| Compound | Symmetry | Case | Theory | Remark | ΔE_f [eV] |
|---|---|---|---|---|---|
| S3SeSnTa | P3m1 | neutral sulfur monovacancy (site 2 of 3), 24-site supercell, all Δμ = 0 relative to the elemental phases | r²SCAN+D3(BJ) | - | 2.06 |
| LiPSr | P63/mmc | neutral strontium monovacancy, 24-site supercell, all Δμ = 0 relative to the elemental phases | SOGGA | - | 4.13 |
| Al2Se2SrTe2 | Cccm | neutral selenium-on-tellurium antisite, 28-site supercell, all Δμ = 0 relative to the elemental phases | r²SCAN | - | -0.80 |
| Sr2Au3Ga6 | P31m | neutral Au interstitial, 33-atom cell, from the pure elements | HSE06 | doubtful: it includes the strain energy of another functional's geometry | 0.68 |
| Ti3S4Se2 | P3m1 | neutral S vacancy (site 4 of 4), 36-atom cell, from the pure elements | HSE06+D3(BJ) | doubtful: it includes the strain energy of another functional's geometry | 3.64 |
| Au2CaSr2 | P4/mbm | neutral strontium monovacancy, 40-site supercell, all Δμ = 0 relative to the elemental phases | MACE-MPA-0 (machine-learned potential) | - | 1.75 |
| NaAlPb2O6 | R3 | neutral Na-on-Al antisite, 40-atom cell, from the pure elements | HSE06 | doubtful: it includes the strain energy of another functional's geometry | 8.86 |
| MoNbZr | Imma | neutral molybdenum-on-zirconium antisite, 36-site supercell, all Δμ = 0 relative to the elemental phases | r²SCAN | - | 1.05 |
| Ir3La2Si4Ti | P-4m2 | neutral hydrogen interstitial defect, 30-site supercell, all Δμ = 0 relative to the elemental phases | SevenNet-l3i5 (machine-learned potential) | - | -0.19 |
| Al6GaN8Y | P-42m | neutral aluminum monovacancy (site 1 of 3), 32-site supercell, all Δμ = 0 relative to the elemental phases | MACE-MPA-0 (machine-learned potential) | doubtful: the cell, or its vacuum, may be too small for this result | 6.63 |
| Sr9In3O2 | P-3m1 | neutral In vacancy (site 1 of 2), 28-atom cell, from the pure elements | r²SCAN+SOC | - | 2.11 |
| Cu3LiMnS4 | P-43m | neutral copper-on-manganese antisite, 36-site supercell, all Δμ = 0 relative to the elemental phases | SevenNet-0 (machine-learned potential) | - | 1.54 |